Computed values

| Crystal | Symmetry | Theory | Lattice parameter a [Å] | Lattice parameter b [Å] | Unit cell dimension c [Å] | Crystallographic density D$_{x}$ [g/cm³] | Mean nearest-neighbor separation [Å] | Shortest interatomic contact [Å] | lab value |
|---|---|---|---|---|---|---|---|---|---|
| GeSe2 | Fdd2 | DFT (LDA) | 12.25 | 23.23 | 6.880 | 4.694 | 2.357 | 2.351 | GeSe2 (amorphous): density = 4.22 g/cm³ |